Computed values

| Formula | Symmetry | System | Theory | Remark | Result |
|---|---|---|---|---|---|
| ordered Ga$_{0.5}$Al$_{0.5}$P | P$\bar{4}$m2, No. 115 | (100)-oriented surface, 5.8-Å-thick slab | GGA-PBEsol | - | ionization energy 5.53 eV |
| MgCd3O4 | Cm | - | GGA-PBE | - | a-axis lattice constant 12.95 Å; lattice parameter b 3.545 Å; c lattice constant 6.182 Å; ρ 5.651 g/cm^3; mean distance to the closest neighbouring atom 2.106 Å; β angle of the conventional unit cell 118.2 degrees |
| CdB$_{4}$Sn | Pmmm, No. 47 | Al-on-Cd substitution ($\mathrm{Al_{Cd}}$), site fraction 1/4 | r²SCAN+rVV10 | doubtful: it includes the strain energy of another functional's geometry | energy of substitution -0.59 eV |
| TiWNi$_{4}$ | C2/m, No. 12 | (100)-oriented surface, 3.9-Å-thick slab | WC | - | DOS near E$_{F}$ (about ±0.2 eV) 1.377 states/eV per atom |
| ordered PtGe$_{0.25}$Si$_{0.75}$ | Pm, No. 6 | - | PET-OMat-S (machine-learned potential) | - | formation enthalpy -0.61 eV per atom |
| Ti$_{2}$HfCN$_{2}$ | Imm2, No. 44 | (010)-oriented surface, 4.3-Å-thick slab | BLYP | doubtful: it includes the strain energy of another functional's geometry | specific surface energy 1.14 J/m2 |
| NbMoN$_{2}$ | P3m1, No. 156 | neutral missing N atom ($\mathrm{V_{N}}$) (site 1 of 4), 32-atom supercell | GGA-PBE | - | DOS near E$_{F}$ (about ±0.4 eV) 0.365 states/eV per atom |
| ordered Cs$_{1.5}$K$_{0.5}$Ag$_{2}$TiTe$_{4}$ | Amm2, No. 38 | - | r²SCAN | - | mean bond length at the K site for 18-fold coordination 4.223 Å |